With DFT (PBEsol), we obtain for Ca₂Cu₃PdGe₂P₂ (space group C2) a ΔEf of -0.62 eV/atom. With hybrid DFT (HSE06), we obtain for the magnesium aluminum oxide Mg₃Al₂O₆ (space group R3m) (remark: doubtful: it includes the strain energy of another functional's geometry) a ΔEf of -2.88 eV/atom. With DFT-LDA, we obtain for the magnesium titanium bromide MgTiBr₆ (space group R3̄) (remark: doubtful: it includes the strain energy of another functional's geometry) a ΔEf of -1.56 eV/atom. With DFT (PBEsol), we obtain for Zn2MnO3 (space group P-3m1) a N(E) within ~0.2 eV of EF of 0.196 states/eV per atom, a spin polarization near EF of 97.07 % and a highest spin magnetic moment among all atomic sites of 4.084 Bohr magnetons. Calculations on the Mg-Ir-Pt-Al compound Mg₄IrPtAl₂ (space group P6̄m2) with DFT-LDA (remark: doubtful: it includes the strain energy of another functional's geometry) yield a ΔEf of -0.62 eV/atom. With hybrid DFT (HSE06), we obtain for the Fe-Mn-Pd compound FeMn₃Pd₃ (space group Cm) (remark: not the ground state) a magnetic moment per atom of 2.36 Bohr magnetons per atom. Calculations on AlB2-type plutonium diboride (space group P6/mmm) with v2-sregTM (remark: not the ground state) yield a magnetic moment per atom of 1.26 Bohr magnetons per atom. Calculations on CdHg3Zn4Se8 (space group P3m1) (-1.6% biaxial strain in the (10-10) plane) with GW (G₀W₀@r²SCAN) yield a calculated bandgap energy of 0.54 eV. With DFT (r2SCAN), we obtain for In₂Ga₂S₅Se (space group C2) a V/N of 20.8 Å^3/atom. Calculations on Cu₂HPSe₄ (space group P1) with DFT (r2SCAN) yield a calculated smallest valence-to-conduction band gap at the same k-point of 0.715 eV. Calculations on the Ag-Sn compound Ag₈Sn₃ (space group C2/m) with DFT (r2SCAN) yield a ΔEf of 0.05 eV/atom. With DFT (PBEsol), we obtain for SnIn₂GeP₄ (space group Fmm2) a ΔEf of -0.03 eV/atom. Calculations on Rb2NaAuH6 (space group I4/mmm) with DFT (PBEsol) yield a V/N of 16.7 Å^3/atom. Calculations on Sn2CoN2 (space group I4/mmm) with PBEsol+SOC (remark: doubtful) yield a highest spin magnetic moment among all atomic sites of 1.336 Bohr magnetons. Calculations on the cesium lithium rhodium fluoride Cs₂LiRhF₆ (space group P3̄m1) with PET-MAD-S 1.6 (machine-learned potential) yield a ΔEf of -2.68 eV/atom. Calculations on NaBaSnNbO6 (space group F-43m) with HSE06@PBE yield a calculated smallest valence-to-conduction band gap at the same k-point of 5.351 eV. With DFT-LDA, we obtain for the U-Rh-Mg compound U₂RhMg₈ (space group P4/mmm) (remark: doubtful: it includes the strain energy of another functional's geometry) a ΔEf of 0.42 eV/atom. Calculations on the Pd-Ni compound PdNi₅ (space group P6̄2m) with DFT-LDA yield a N(E) within ~0.2 eV of EF of 1.977 states/eV per atom, a spin polarization near EF of -83.67 % and a highest spin magnetic moment among all atomic sites of 0.668 Bohr magnetons. Calculations on the Ir-Co compound Ir₃Co₁₃ (space group Cmm2) with DFT (PBEsol) yield a N(E) within ~0.4 eV of EF of 1.166 states/eV per atom, a spin polarization near EF of -17.18 % and a highest spin magnetic moment among all atomic sites of 1.714 Bohr magnetons. Calculations on BaRhIrSn2 (space group P4/nmm) with DFT (r2SCAN) yield a ΔEf of -0.59 eV/atom. With DFT (PBEsol), we obtain for LiLuO2 (space group I41/amd) (+0.75% biaxial strain in the (110) plane) an effective mass of electrons of 0.42 m0. With DFT (r2SCAN), we obtain for MgGaSiN₃ (space group Cc) a median optical transition energy E_med of 9.210 eV. Calculations on a sheet of TaMoS₂Se₂ (uniaxial ε = +4% along the shortest lattice translation) with DFT-LDA (remark: doubtful) yield a workfunction of 6.10 eV. Calculations on the V-Pd-Li compound V₂PdLi (space group P4/mmm) with DFT-LDA yield a V/N of 12.5 Å^3/atom.